Simulation summary

At the SOGGA level, a neutral C interstitial in CaAg6In6 in C2/m (26-atom cell, from the pure elements) (remark: doubtful: it includes the strain energy of another functional's geometry) shows an E_f of 3.48 eV. According to r²SCAN, a neutral silver vacancy (V_Ag) in Rb₂AgAsS₄ in P1̄ (32-atom supercell, referenced to the pure elements) has an E_f of 1.31 eV. At the r2SCAN+SOC level, a neutral copper interstitial defect (Cuᵢ) in GaAlSb₂ in R3m (32-atom supercell, referenced to the pure elements) (remark: doubtful: it includes the strain energy of another functional's geometry) shows an E_f of 1.73 eV. According to r²SCAN, a neutral palladium vacancy (V_Pd) in Fe₃PtPd₂ in Cmmm (36-atom supercell, referenced to the pure elements) (remark: doubtful: it includes the strain energy of another functional's geometry) has an E_f of 1.81 eV. According to SCAN+rVV10, neutral titanium on the silicon site (Ti_Si) in TiSiC₂ in P4̄m2 (32-atom supercell, referenced to the pure elements) (remark: doubtful: it includes the strain energy of another functional's geometry) has an E_f of 0.19 eV. According to SevenNet-l3i5+D3(BJ) (machine-learned potential), a neutral O vacancy (next to 1 Mg and 5 Zn) in MgZnO2 in P2/m (32-atom cell, from the pure elements) has an E_f of 4.51 eV. According to GAM, neutral indium on the yttrium site (In_Y) (site 2 of 2) in YIn₃ in C2/m (36-site supercell, μ_In at the In-rich limit) (remark: doubtful: it includes the strain energy of another functional's geometry) has an E_f of 0.53 eV. According to GGA-PBEsol, a neutral scandium vacancy (V_Sc) in ScNi₂Au in P4/mmm (32-atom supercell, referenced to the pure elements) has an E_f of 3.57 eV. At the GGA-PBEsol level, neutral zinc on the nickel site (Zn_Ni) in Zr₃PtNi₂Zn₃ in P31m (27-atom supercell, referenced to the pure elements) shows an E_f of 0.48 eV. According to r2SCAN+rVV10, neutral interstitial cobalt (Coᵢ) in CoTeBr in C2/m (36-atom supercell, referenced to the pure elements) (remark: doubtful) has an E_f of 1.45 eV. At the GGA-PBEsol level, a neutral Ge vacancy (site 3 of 3) in Ge5Se6 in C2/m (33-atom cell, Ge-rich) shows an E_f of 0.69 eV. At the TM level, neutral interstitial oxygen (Oᵢ) in magnesium chromate(VI) in C2/m (24-atom supercell, referenced to the pure elements) (remark: doubtful: it includes the strain energy of another functional's geometry) shows an E_f of 1.21 eV.